Simulation summary

We ran r2SCAN+rVV10 on Fm-3m CoSi2(111) on Fdd2 Ba3P4(010) (remark: this method failed a lab check: work of separation) and found that its ideal work of separation is 1.13 J/m2.